Calculated properties

a mean-field microkinetic model on RPBE//rev-vdW-DF2 (worse than guessing on published processes) run on thermal ALD of W on W(110) from WBr5, then chd, doses: 10 Pa for 2 s then 100 Pa for 10 s, with 5 s purges, chd: 1,3-cyclohexadiene (remark: this model missed its lab check; no growth of W; that may be false, as this functional puts deposition too far uphill) finished: net W GPC at 100 °C = 0.00 atoms/nm², net W GPC at 200 °C = 0.00 atoms/nm², net W GPC at 300 °C = -0.020 atoms/nm²